According to PBEsol on r2SCAN geometries, dissolved Sb in Ta2N in P-31m (rich limits set by the pure elements or spontaneous vacancies, ignoring other compounds) (remark: the same calculation in r2SCAN missed its lab check; this route is in doubt) has an activation energy for Ta-vacancy-mediated diffusion at equilibrium under Ta-rich conditions, referenced to the most stable site of 5.70 eV and a N-rich equilibrium activation enthalpy of diffusion via V_Ta, with its most stable site as the zero of energy of 4.12 eV.